DFT results

CrTiO4 in C2/m | r²SCAN+U | K/G 2.69 | longitudinal speed of sound 8.55 km s⁻¹ | transverse wave speed c_T 4.26 km s⁻¹ | mean sound speed 4.78 km s⁻¹ | characteristic Debye temperature Θ 631 K | minimum lattice contribution to the thermal conductivity 1.9 W/m·K
C2H5Cu2N5O5S in P21/c | r²SCAN+rVV10 | K/G 2.10 | longitudinal speed of sound 4.53 km s⁻¹ | transverse wave speed c_T 2.44 km s⁻¹ | mean sound speed 2.73 km s⁻¹ | characteristic Debye temperature Θ 385 K | minimum lattice contribution to the thermal conductivity 1.2 W/m·K
In2VF6 in P21/c | r²SCAN+U | K/G 1.75 | longitudinal speed of sound 2.92 km s⁻¹ | transverse wave speed c_T 1.66 km s⁻¹ | mean sound speed 1.85 km s⁻¹ | characteristic Debye temperature Θ 214 K | minimum lattice contribution to the thermal conductivity 0.52 W/m·K
La2PdZn in P21/m | DFT-r2SCAN (remark: metallic, and in good metals electrons carry most of the heat) | K/G 5.24 | longitudinal speed of sound 2.97 km s⁻¹ | transverse wave speed c_T 1.16 km s⁻¹ | mean sound speed 1.31 km s⁻¹ | characteristic Debye temperature Θ 131 K | minimum lattice contribution to the thermal conductivity 0.33 W/m·K